| Crystal | Space group | System | Method | Remark | Result |
|---|---|---|---|---|---|
| MgLa2CrO6 | R-3 | -0.8% biaxial strain in the (0001) plane | r²SCAN | - | density of states within about 0.2 eV of the Fermi energy 0.507 states/eV per atom; spin polarisation near the Fermi level 100 %; largest on-site spin moment 2.031 μ_B; E_strain 1.786 meV/atom; average in-plane normal stress (+ tensile, − compressive) -2.845 GPa |
| Fe3RhTa4 | P4/mmm | - | r²SCAN | - | density of states within about 0.2 eV of the Fermi energy 0.788 states/eV per atom; spin polarisation near the Fermi level 37.76 %; largest on-site spin moment 1.918 μ_B |
| Cr7Ge | Pm-3 | -1% biaxial strain in the (111) plane | PBEsol | - | density of states within about 0.2 eV of the Fermi energy 0.931 states/eV per atom; E_strain 2.716 meV/atom; average in-plane normal stress (+ tensile, − compressive) -3.798 GPa |
| Ga4Pd3CoSr2 | P-4m2 | - | r²SCAN | doubtful: it relaxed to a cell whose proportions differ from the given one's by over 8% | density of states within about 0.2 eV of the Fermi energy 0.470 states/eV per atom; spin polarisation near the Fermi level 5.71 %; largest on-site spin moment 1.611 μ_B |
| Pd2NiSi4 | C2/m | - | mTASK | - | density of states within about 0.2 eV of the Fermi energy 0.295 states/eV per atom |
| AlNi3Y2Ge4 | P-4m2 | - | r²SCAN | doubtful | density of states within about 0.2 eV of the Fermi energy 0.301 states/eV per atom |
| NbTi3C2N2 | R3m | -3% uniaxial strain along [11-20] | BEEF-vdW | - | density of states within about 0.2 eV of the Fermi energy 0.380 states/eV per atom |
| MgAu2Ga | P63/mmc | +0.5% biaxial strain in the (11-20) plane | PBEsol | - | density of states within about 0.2 eV of the Fermi energy 0.219 states/eV per atom; E_strain 0.324 meV/atom; average in-plane normal stress (+ tensile, − compressive) 0.710 GPa |
| AlNiMg2 | P63/mmc | - | AM05 | - | density of states within about 0.2 eV of the Fermi energy 0.342 states/eV per atom |
| Ni2Mn | Cmcm | - | PBEsol | not the ground state | density of states within about 0.2 eV of the Fermi energy 1.695 states/eV per atom; spin polarisation near the Fermi level 46.72 %; Hill shear modulus 99.81 GPa; Hill Young's modulus EH 256.4 GPa; largest on-site spin moment 1.544 μ_B; Poisson's ratio (Hill) 0.284 |
| Zr2HfC2 | P3m1 | - | PBEsol | - | density of states within about 0.2 eV of the Fermi energy 0.242 states/eV per atom |
| antimony monophosphide (SbP) | C2/m | at 0.5 GPa | mBEEF | - | density of states within about 0.2 eV of the Fermi energy 0.208 states/eV per atom; average Fermi velocity 10.48 10⁵ m/s |
| MnTeS2 | R-3m | +1% biaxial strain in the (0001) plane | r²SCAN | - | density of states within about 0.2 eV of the Fermi energy 0.551 states/eV per atom; average Fermi velocity 4.845 10⁵ m/s; spin polarisation near the Fermi level 48.28 %; largest on-site spin moment 4.045 μ_B |
| In4Pd5Ni | C2/m | on the lattice of NiAu5In4 | HSE06 | doubtful | density of states within about 0.2 eV of the Fermi energy 0.334 states/eV per atom |
| PtCoY2 | P4/mmm | on the lattice of Y2CoNi | HSE06 | - | density of states within about 0.2 eV of the Fermi energy 0.383 states/eV per atom; spin polarisation near the Fermi level 28.82 %; Hill shear modulus 50.87 GPa; Hill Young's modulus EH 130.2 GPa; elastic stiffness c11 169.1 GPa; elastic stiffness c12 68.62 GPa |
| WCo2Zn | P4/mmm | -0.8% biaxial strain in the (001) plane | HSE06 | - | density of states within about 0.2 eV of the Fermi energy 0.440 states/eV per atom; average Fermi velocity 6.483 10⁵ m/s |
| SnCd2S2Te | I4/mmm | - | PBEsol | - | density of states within about 0.2 eV of the Fermi energy 0.154 states/eV per atom |
| Ga4AlLi3La2 | P-4m2 | - | SCAN | - | density of states within about 0.2 eV of the Fermi energy 0.571 states/eV per atom |
| Mn4Co2GaSi | P-4m2 | +2.4% biaxial strain in the (001) plane, other dimensions held | MS-PBEl | doubtful | density of states within about 0.2 eV of the Fermi energy 0.342 states/eV per atom; spin polarisation near the Fermi level 99.81 %; largest on-site spin moment 3.100 μ_B |
| CaCuOTe | P4/nmm | - | MS-B86bl | doubtful | density of states within about 0.2 eV of the Fermi energy 0.768 states/eV per atom |
| Co3PtGe4 | C2/m | - | HSE06 | - | density of states within about 0.2 eV of the Fermi energy 0.209 states/eV per atom |
| TaNb2C2 | C2/c | - | BEEF-vdW | - | density of states within about 0.2 eV of the Fermi energy 0.397 states/eV per atom |
| NiIr3La2P4 | P-4m2 | +1.2% shear strain between [110] and [001] | SCAN+rVV10 | doubtful: the cell may not be fully relaxed | density of states within about 0.2 eV of the Fermi energy 0.558 states/eV per atom |
| Co2WNb3Si4 | C2 | - | PBEsol | - | density of states within about 0.2 eV of the Fermi energy 0.538 states/eV per atom; Hill shear modulus 141.3 GPa; Hill Young's modulus EH 353.0 GPa; Poisson's ratio (Hill) 0.249; speed of sound (longitudinal, polycrystalline) 7.069 km s⁻¹; shear sound speed (polycrystalline) 4.085 km s⁻¹ |